Calculated properties

1. diamond cubic silicon, C–vacancy pair (C<sub>Si</sub>–V<sub>Si</sub>), charge +1, spin 1/2, about C3v symmetry, nucleus: Si with 1 C at 1.91 Å and 3 Si at 2.38 to 2.41 Å, 1.91 Å from the atom with the most spin, mean of 3 alike: DD-PBE0 on HSE06 geometries (remark: sensitive to the k-mesh; the isotropic part lacks core polarization) isotropic ²⁹Si hyperfine coupling a 23.7 MHz, axial ²⁹Si hyperfine coupling b (A∥ = a + 2b) 0.39 MHz